DFT results

Compound & System & Functional & Remark & Result \\
\hline
Cu(111) (clean surface) & reaction RuO4 → RuO3* + O* at a full inhibitor layer of methanethiol (bound by MeSH → CH3S* + ½ H2; 6.1 per nm²), 1.48 nm² cell, gas at 10 Pa & transition-state theory on rev-vdW-DF2//r²SCAN+rVV10 & not checked against measurements; the adsorbed precursor is ionized, so this holds only at about one per cell; with estimated vibrations & lg(r_net / s⁻¹) per site, competing pathways excluded, T = 150 °C 1.5; lg(r_net / s⁻¹) per site, competing pathways excluded, T = 250 °C -1.1; lg(r_net / s⁻¹) per site, competing pathways excluded, T = 350 °C -2.9 \\
W(110) (clean surface) & reaction SiH2(NEt2)2 → SiH(NEt2)2* + H* (SiH2(NEt2)2 = bis(diethylamino)silane) at a full inhibitor layer of aniline (bound by aniline → C6H6N* + ½ H2; 2.0 per nm²), 1.48 nm² cell, gas at 10 Pa & transition-state theory on r²SCAN+rVV10 & not checked against measurements; assumes that the H is carried off; from a constrained structure, not a true saddle; with estimated vibrations & lg(r_net / s⁻¹) per site, competing pathways excluded, T = 150 °C 4.3; lg(r_net / s⁻¹) per site, competing pathways excluded, T = 250 °C 4.2; lg(r_net / s⁻¹) per site, competing pathways excluded, T = 350 °C 4.2 \\
Ru(0001) (clean surface) & reaction [C6H6N]* + Hf(MeCp)2Me(OMe) → Me* + [C6H6N]Hf(MeCp)2(OMe)* (Hf(MeCp)2Me(OMe) = methoxo(methyl)bis(methylcyclopentadienyl)hafnium) at a full inhibitor layer of aniline (bound by aniline → C6H6N* + ½ H2; 1.9 per nm²), 1.57 nm² cell, gas at 10 Pa & transition-state theory on optB88-vdW//r²SCAN+rVV10 & not checked against measurements; the product can fall back, so it assumes a further step that takes 1 s; with estimated vibrations & lg(r_net / s⁻¹) per site, competing pathways excluded, T = 150 °C 1.9; lg(r_net / s⁻¹) per site, competing pathways excluded, T = 250 °C -1.4; lg(r_net / s⁻¹) per site, competing pathways excluded, T = 350 °C -4.0 \\
amorphous Ta2O5 at a coverage of 4.7 OH/nm² after conversion of one O-H* site to O-Ru(CO)3(tmm·H)* by Ru(tmm)(CO)3 with no gaseous byproduct & reaction Ru(CO)3(tmm·H)* + H2 → RuH(CO)3(tmm·H)* + H* (with that H on an atom that held the fragment, and then RuC7H8O3 leaves to the gas), 1.27 nm² cell, gas at 10 Pa & transition-state theory on HSE06-D3(BJ)//r²SCAN+rVV10 & not checked against measurements; an upper limit; one patch of a glass that a learned potential made; the slab has a lower form & lg(r_net / s⁻¹) per site, competing pathways excluded, T = 150 °C -6.0; lg(r_net / s⁻¹) per site, competing pathways excluded, T = 250 °C -4.2; lg(r_net / s⁻¹) per site, competing pathways excluded, T = 350 °C -2.9; lg(r_net / s⁻¹) per site, competing pathways excluded, T = 450 °C -1.9 \\
amorphous WO3 with an OH density of 4.1 nm⁻², as a model of native W oxide & reaction RuCp2 → Ru(C5H5)* + C5H5* (RuCp2 = bis(cyclopentadienyl)ruthenium), 1.46 nm² cell, gas at 10 Pa & transition-state theory on rev-vdW-DF2//r²SCAN+rVV10 & this method missed its lab check on sticking probabilities; an upper limit; from a constrained structure, not a true saddle; one patch of a glass that a learned potential made; the product can fall back, so it assumes a further step that takes 1 s; with estimated vibrations & lg(r_net / s⁻¹) per site, competing pathways excluded, T = 150 °C -35.3; lg(r_net / s⁻¹) per site, competing pathways excluded, T = 250 °C -31.1; lg(r_net / s⁻¹) per site, competing pathways excluded, T = 350 °C -28.1; lg(r_net / s⁻¹) per site, competing pathways excluded, T = 450 °C -26.0 \\
Co(0001) (clean surface) & reaction HfCl4 → HfCl3* + Cl* at a full inhibitor layer of aniline (bound by aniline → C6H6N* + ½ H2; 2.0 per nm²), less one molecule per cell,, 1.47 nm² cell, gas at 10 Pa & transition-state theory on optB88-vdW//r²SCAN+rVV10 & not checked against measurements; an unconfirmed saddle; the product can fall back, so it assumes a further step that takes 1 s; with estimated vibrations & lg(r_net / s⁻¹) per site, competing pathways excluded, T = 150 °C -0.6; lg(r_net / s⁻¹) per site, competing pathways excluded, T = 250 °C -0.3; lg(r_net / s⁻¹) per site, competing pathways excluded, T = 350 °C -0.1 \\
amorphous Si3N4 with 4.3 NH2 and 4.3 NH per nm² & reaction [C5H7O2]* + Ti(NMe2)4 → NMe2* + [C5H7O2]Ti(NMe2)3 (Ti(NMe2)4 = tetrakis(dimethylamido)titanium) at a full inhibitor layer of acetylacetone (enol) (bound by Hacac + NH2* → C5H7O2* + NH3; 3.4 per nm²), less one molecule per cell,, 1.16 nm² cell, gas at 10 Pa & transition-state theory on HSE06-D3(BJ)//r²SCAN+rVV10 & not checked against measurements; from a constrained structure, not a true saddle; its edge-sharing tetrahedra may be unusually reactive; one patch of a glass that a learned potential made; the final products' energy is unknown; the slab has a lower form; with estimated vibrations & lg(r_net / s⁻¹) per site, competing pathways excluded, T = 150 °C -45.7; lg(r_net / s⁻¹) per site, competing pathways excluded, T = 250 °C -37.7; lg(r_net / s⁻¹) per site, competing pathways excluded, T = 350 °C -32.3 \\
amorphous HfO2 with 6.7 OH per 100 Å² of surface & reaction O-[C3H9Si]* + MoO2Cl2 → O-MoOCl2(O[C3H9Si])* at a full inhibitor layer of (dimethylamino)trimethylsilane (bound by SiMe3(NMe2) + H* → SiC3H9* + C2H7N; 2.5 per nm²), 1.19 nm² cell, gas at 10 Pa & transition-state theory on HSE06-D3(BJ)//r²SCAN+rVV10 & not checked against measurements; an unconfirmed saddle; one patch of a glass that a learned potential made; the product can fall back, so it assumes a further step that takes 1 s; with estimated vibrations & lg(r_net / s⁻¹) per site, competing pathways excluded, T = 250 °C -5.0; lg(r_net / s⁻¹) per site, competing pathways excluded, T = 400 °C -5.9; lg(r_net / s⁻¹) per site, competing pathways excluded, T = 550 °C -7.3 \\
hydroxylated m-ZrO2(-111) with 4.5 bridging OH/nm² & reaction O-H* + Ru(dmbd)(CO)3 → O-Ru(CO)3(dmbd·H)* (Ru(dmbd)(CO)3 = tricarbonyl(2,3-dimethylbutadiene)ruthenium), 1.33 nm² cell, gas at 10 Pa & transition-state theory on r²SCAN+rVV10 & this method missed its lab check on sticking probabilities; a higher saddle may lie on the way; a lower path may exist; the product can fall back, so it assumes a further step that takes 1 s; with estimated vibrations & lg(r_net / s⁻¹) per site, competing pathways excluded, T = 150 °C -11.0; lg(r_net / s⁻¹) per site, competing pathways excluded, T = 250 °C -11.8; lg(r_net / s⁻¹) per site, competing pathways excluded, T = 350 °C -12.5; lg(r_net / s⁻¹) per site, competing pathways excluded, T = 450 °C -13.0 \\
Si(100)-(2×1), with one H on each dimer atom & reaction SiCl4 → SiCl3* + Cl* (opening one of the surface's Si-Si bonds), 1.18 nm² cell, gas at 10 Pa & transition-state theory on r²SCAN+rVV10 & this method missed its lab check on sticking probabilities; other bonds change too; with estimated vibrations & lg(r_net / s⁻¹) per site, competing pathways excluded, T = 150 °C -22.1; lg(r_net / s⁻¹) per site, competing pathways excluded, T = 250 °C -17.9; lg(r_net / s⁻¹) per site, competing pathways excluded, T = 350 °C -14.9; lg(r_net / s⁻¹) per site, competing pathways excluded, T = 450 °C -12.8 \\
Mo(110) (clean surface) & reaction [C6H17N2Si]* + Mo(NMe2)4 → NMe2* + [C6H17N2Si]Mo(NMe2)3* (Mo(NMe2)4 = tetrakis(dimethylamido)molybdenum) at a full inhibitor layer of bis(dimethylamino)dimethylsilane (bound by SiMe2(NMe2)2 → SiC6H17N2* + ½ H2; 2.0 per nm²), 1.54 nm² cell, gas at 10 Pa & transition-state theory on rev-vdW-DF2//r²SCAN+rVV10 & not checked against measurements; a structure isn't fully relaxed; from a constrained structure, not a true saddle; its electronic state is in doubt; the final products' energy is unknown; with estimated vibrations & lg(r_net / s⁻¹) per site, competing pathways excluded, T = 150 °C -45.0; lg(r_net / s⁻¹) per site, competing pathways excluded, T = 250 °C -37.5; lg(r_net / s⁻¹) per site, competing pathways excluded, T = 350 °C -32.3 \\
amorphous TiO2 with 4.1 OH per 100 Å² of surface & reaction O-[C3H9Si]* + Ti(NMe2)4 → O-Ti(NMe2)3* + [C3H9Si]NMe2 (Ti(NMe2)4 = tetrakis(dimethylamido)titanium) at a full inhibitor layer of (dimethylamino)trimethylsilane (bound by SiMe3(NMe2) + H* → SiC3H9* + C2H7N; 3.4 per nm²), less one molecule per cell,, 1.46 nm² cell, gas at 10 Pa & transition-state theory on optB88-vdW//r²SCAN+rVV10 & not checked against measurements; one patch of a glass that a learned potential made; with estimated vibrations & lg(r_net / s⁻¹) per site, competing pathways excluded, T = 150 °C -19.0; lg(r_net / s⁻¹) per site, competing pathways excluded, T = 250 °C -16.2; lg(r_net / s⁻¹) per site, competing pathways excluded, T = 350 °C -14.3 \\
amorphous Al2O3 with 7.2 OH per nm² & reaction [C8H17S]* + MoO2Cl2 → Cl* + [C8H17S]MoO2Cl at a full inhibitor layer of 1-octanethiol (bound by OctSH + OH* → C8H17S* + H2O; 4.5 per nm²), less one molecule per cell,, 1.11 nm² cell, gas at 10 Pa & transition-state theory on r²SCAN+rVV10 & not checked against measurements; from a constrained structure, not a true saddle; one patch of a glass that a learned potential made; the slab has a lower form; the true top may be higher; with estimated vibrations & lg(r_net / s⁻¹) per site, competing pathways excluded, T = 250 °C 2.7; lg(r_net / s⁻¹) per site, competing pathways excluded, T = 400 °C 2.5; lg(r_net / s⁻¹) per site, competing pathways excluded, T = 550 °C 2.1 \\
amorphous SiO2 with 4.1 OH per nm² & reaction O-H* + MoF6 → O-MoF5* + HF at a full inhibitor layer of acetylacetone (enol) (bound by Hacac → C5H7O2* + H*; 0.7 per nm²), 1.45 nm² cell, gas at 10 Pa & transition-state theory on optB88-vdW//r²SCAN+rVV10 & not checked against measurements; one patch of a glass that a learned potential made; the slab has a lower form; with estimated vibrations & lg(r_net / s⁻¹) per site, competing pathways excluded, T = 250 °C -0.6; lg(r_net / s⁻¹) per site, competing pathways excluded, T = 400 °C -0.3; lg(r_net / s⁻¹) per site, competing pathways excluded, T = 550 °C 0.0 \\
OH-covered Cu2O(100) (5.6 bridging OH per nm²), a model for native Cu oxide & reaction O-H* + HfCl4 → O-HfCl3* + HCl at a full inhibitor layer of aniline (bound by aniline + OH* → C6H6N* + H2O; 4.2 per nm²), 1.43 nm² cell, gas at 10 Pa & transition-state theory on HSE06-D3(BJ)//r²SCAN+rVV10 & not checked against measurements; with estimated vibrations & lg(r_net / s⁻¹) per site, competing pathways excluded, T = 150 °C -15.6; lg(r_net / s⁻¹) per site, competing pathways excluded, T = 250 °C -12.6; lg(r_net / s⁻¹) per site, competing pathways excluded, T = 350 °C -10.6 \\
4H-SiC(0001) slab with every top-layer silicon atom terminated by one OH group & reaction O-H* + MoO2Cl2 → O-MoOCl2(OH)*, 0.98 nm² cell, gas at 10 Pa & transition-state theory on rev-vdW-DF2//r²SCAN+rVV10 & this method missed its lab check on sticking probabilities; a higher saddle may lie on the way; a lower path may exist; an unconfirmed saddle; on the hexagonally stacked one of this polytype's two terraces; the product can fall back, so it assumes a further step that takes 1 s; with estimated vibrations & lg(r_net / s⁻¹) per site, competing pathways excluded, T = 150 °C -16.0; lg(r_net / s⁻¹) per site, competing pathways excluded, T = 250 °C -14.6; lg(r_net / s⁻¹) per site, competing pathways excluded, T = 350 °C -14.7; lg(r_net / s⁻¹) per site, competing pathways excluded, T = 450 °C -14.8 \\
amorphous Si2N2O (1.7 NH2/nm², 3.4 OH/nm², 3.4 NH/nm²) & reaction O-H* + PH2(tBu) → O-PH(tBu)* + H2 (PH2(tBu) = (tert-butyl)phosphine), 1.18 nm² cell, gas at 10 Pa & transition-state theory on HSE06-D3(BJ)//r²SCAN+rVV10 & r2SCAN+rVV10 missed its lab check on sticking probabilities; its edge-sharing tetrahedra may be unusually reactive; one patch of a glass that a learned potential made; the slab has a lower form; with estimated vibrations & lg(r_net / s⁻¹) per site, competing pathways excluded, T = 150 °C -24.1; lg(r_net / s⁻¹) per site, competing pathways excluded, T = 250 °C -19.6; lg(r_net / s⁻¹) per site, competing pathways excluded, T = 350 °C -16.5; lg(r_net / s⁻¹) per site, competing pathways excluded, T = 450 °C -14.3 \\
amorphous InGaZnO4 with 6.9 OH per 100 Å² of surface & reaction MoO2Cl2 → MoO2Cl* + Cl* at a full inhibitor layer of butanethiol (bound by BuSH + OH* → C4H9S* + H2O; 5.2 per nm²), less one molecule per cell,, 1.16 nm² cell, gas at 10 Pa & transition-state theory on r²SCAN+rVV10 & not checked against measurements; from a constrained structure, not a true saddle; one patch of a glass that a learned potential made; the product can fall back, so it assumes a further step that takes 1 s; the slab has a lower form; the top may be a constrained point on the way into the layer; with estimated vibrations & lg(r_net / s⁻¹) per site, competing pathways excluded, T = 250 °C -3.1; lg(r_net / s⁻¹) per site, competing pathways excluded, T = 400 °C -5.3; lg(r_net / s⁻¹) per site, competing pathways excluded, T = 550 °C -6.7 \\
clean TiN(100) surface & reaction [C5H4N]* + Hf(NMe2)4 → NMe2* + [C5H4N]Hf(NMe2)3* (Hf(NMe2)4 = tetrakis(dimethylamido)hafnium) at a full inhibitor layer of pyridine (bound by pyridine → C5H4N* + ½ H2; 4.5 per nm²), 1.78 nm² cell, gas at 10 Pa & transition-state theory on rev-vdW-DF2//r²SCAN+rVV10 & not checked against measurements; from a constrained structure, not a true saddle; the final products' energy is unknown; with estimated vibrations & lg(r_net / s⁻¹) per site, competing pathways excluded, T = 150 °C -72.0; lg(r_net / s⁻¹) per site, competing pathways excluded, T = 250 °C -59.6; lg(r_net / s⁻¹) per site, competing pathways excluded, T = 350 °C -51.2 \\